DFT results

Formula	Space group	Case	Method	Remark	Result
Mo4Ru5Ag	C2/m	-	DFT (PBEsol)	-	N(E) within ~0.2 eV of E_F 0.746 states/eV per atom; arithmetic mean of the Voigt and Reuss shear moduli 132.4 GPa; polycrystalline Young's modulus (Hill) 342.6 GPa; Poisson's ratio (Voigt–Reuss–Hill average) 0.294; polycrystalline P-wave velocity 6.283 km/s; polycrystalline transverse sound velocity 3.394 km/s
NbGeO4	Cmmm	+2% biaxial strain parallel to (001)	DFT (r2SCAN)	-	N(E) within ~0.2 eV of E_F 0.241 states/eV per atom; E(ε) − E(0) 11.26 meV/atom; average in-plane stress (σ_xx + σ_yy)/2 (tensile > 0) 8.812 GPa
NbS	I41md	-	DFT (LDA)	-	N(E) within ~0.2 eV of E_F 0.578 states/eV per atom; average Fermi velocity 4.522 10⁵ m/s
beta′-TiCu4	-	+1.5% biaxial strain parallel to (001)	mBEEF	-	N(E) within ~0.2 eV of E_F 0.463 states/eV per atom
In2Si	Fm-3m	-	DFT (r2SCAN)	doubtful	N(E) within ~0.2 eV of E_F 0.205 states/eV per atom
ScSb	P4/mmm	-	DFT (PBEsol)	-	N(E) within ~0.2 eV of E_F 1.239 states/eV per atom; average Fermi velocity 2.902 10⁵ m/s
MgHgSe2	C2/m	-	DFT (LDA)	-	N(E) within ~0.2 eV of E_F 0.260 states/eV per atom
PdNi2AgIn6	Pm	-	SG4	-	N(E) within ~0.2 eV of E_F 0.269 states/eV per atom
In2NSb	R3m	+1.5% shear strain between [0001] and [11-20]	DFT (PBEsol)	-	N(E) within ~0.2 eV of E_F 0.380 states/eV per atom; average Fermi velocity 4.985 10⁵ m/s; E(ε) − E(0) 0.122 meV/atom; shear stress τ 0.113 GPa
Hf3RhFe2Al3	P-62m	-	hybrid DFT (HSE06)	-	N(E) within ~0.2 eV of E_F 0.575 states/eV per atom
Pt2Ni2AgRu3	I4mm	keeping the Pt2Ni2CuRu3 lattice	DFT (r2SCAN)	-	N(E) within ~0.2 eV of E_F 1.371 states/eV per atom
K3O4F	I4/mmm	-	DFT (PBEsol)	-	N(E) within ~0.2 eV of E_F 1.210 states/eV per atom
Mg2NiGaO6	R3	-1% biaxial strain parallel to (0001)	DFT (PBEsol)	-	N(E) within ~0.2 eV of E_F 0.602 states/eV per atom; spin polarization around the Fermi energy -67.98 %; largest atomic spin magnetic moment 0.237 μB; E(ε) − E(0) 2.127 meV/atom; average in-plane stress (σ_xx + σ_yy)/2 (tensile > 0) -3.153 GPa
Ni2RhAl4	R-3m	-	DFT (LDA)	-	N(E) within ~0.2 eV of E_F 0.252 states/eV per atom
Pt3Cu5	Cmmm	-	r2SCAN-L	doubtful	N(E) within ~0.2 eV of E_F 0.543 states/eV per atom
BaPdSn2	Cmcm	-	TM	-	N(E) within ~0.2 eV of E_F 0.541 states/eV per atom